Compound & Symmetry & System & Theory & Result & experimental value \\
\hline
MgY$_2$Se$_4$ & Fd$\bar{3}$m & Hf replacing Y, with 12.5% hafnium & GGA-PBE & lattice parameter a 11.61 Å; mean distance between the dopant and its 6 nearest neighbours 2.722 Å; per-atom volume change ΔV/V$_0$ -1.841 % & - \\
Hf2ZrS2Se4 & Cm & - & r2SCAN+D3(BJ) & lattice parameter a 13.79 Å; lattice parameter b 3.718 Å; c 8.861 Å & - \\
Mo$_2$STe$_3$ & P3m1 & - & r2SCAN+rVV10 & lattice parameter a 6.888 Å; c 13.73 Å & - \\
CsCl-type CsI & Pm-3m & - & GGA-PBE & lattice parameter a 4.668 Å & a = 4.562 Å (CsCl structure, x-ray diffraction) \\